Calculated properties

According to r2SCAN, the (11-20) facet of AuBaMgZn in #160 (thickness t = 4.7 Å) has a density of electronic states g(E) within roughly 0.2 eV on either side of the Fermi level of 0.623 states/eV per atom. At the WC level, the (110) facet of Al2MoRh3 in #123 (thickness t = 8.1 Å) shows a density of electronic states g(E) within roughly 0.2 eV on either side of the Fermi level of 0.644 states/eV per atom. At the r2SCAN level, a (100) thin film of NbPt3 (thickness ~9 Å, Au replacing the outermost Pt atoms) shows a density of electronic states g(E) within roughly 0.2 eV on either side of the Fermi level of 0.546 states/eV per atom. According to PBEsol, the (100) surface of BaMg2PtAu in I4mm (8.7 Å film) has a density of electronic states g(E) within roughly 0.2 eV on either side of the Fermi level of 0.432 states/eV per atom. At the r2SCAN level, the (10-11) facet of Al3Mg3Zn in #176 (thickness t = 7.7 Å) shows a density of electronic states g(E) within roughly 0.2 eV on either side of the Fermi level of 0.386 states/eV per atom. According to r2SCAN, the (001) surface of NiSeS in P213 (14.2 Å film) has a density of electronic states g(E) within roughly 0.2 eV on either side of the Fermi level of 0.706 states/eV per atom. According to HSEsol, the (001) facet of Ca2N2Rh in #139 (thickness t = 12.2 Å) has a density of electronic states g(E) within roughly 0.2 eV on either side of the Fermi level of 0.528 states/eV per atom. According to r2SCAN, the (010) surface of CrFe2Rh3 in Cmmm (11.2 Å film) (remark: doubtful) has a density of electronic states g(E) within roughly 0.2 eV on either side of the Fermi level of 0.837 states/eV per atom, a spin polarization near the Fermi level of -16.12 % and a maximum atom-resolved spin moment of 3.322 μB. At the LDA level, Se6TaZr2 in #12 shows a density of electronic states g(E) within roughly 0.2 eV on either side of the Fermi level of 0.349 states/eV per atom. At the HSE06 level, the (100) surface of FePt2Ni in I-4m2 (7.4 Å film) shows a density of electronic states g(E) within roughly 0.2 eV on either side of the Fermi level of 0.360 states/eV per atom, a spin polarization near the Fermi level of -25.59 % and a maximum atom-resolved spin moment of 3.659 μB. At the r2SCAN level, the (11-20) facet of In2SSc2 in #166 (thickness t = 7.0 Å) (remark: doubtful) shows a density of electronic states g(E) within roughly 0.2 eV on either side of the Fermi level of 0.614 states/eV per atom. According to HSEsol, the (100) facet of FeLaMnSi2 in #119 (thickness t = 4.0 Å) has a density of electronic states g(E) within roughly 0.2 eV on either side of the Fermi level of 0.348 states/eV per atom, a spin polarization near the Fermi level of 3.62 % and a maximum atom-resolved spin moment of 4.097 μB. At the HSE06 level, the (010) facet of MoN2Zr in #62 (thickness t = 4.5 Å) shows a density of electronic states g(E) within roughly 0.2 eV on either side of the Fermi level of 0.362 states/eV per atom. At the SCAN+rVV10 level, the (100) facet of InPt2Y2 in #127 (thickness t = 11.5 Å) (remark: doubtful) shows a density of electronic states g(E) within roughly 0.2 eV on either side of the Fermi level of 0.550 states/eV per atom. At the r2SCAN+rVV10 level, Ni4PtSc5 in #123 shows a density of electronic states g(E) within roughly 0.2 eV on either side of the Fermi level of 0.678 states/eV per atom. According to OFR2, RbO2F2 in C2/m has a density of electronic states g(E) within roughly 0.2 eV on either side of the Fermi level of 0.871 states/eV per atom.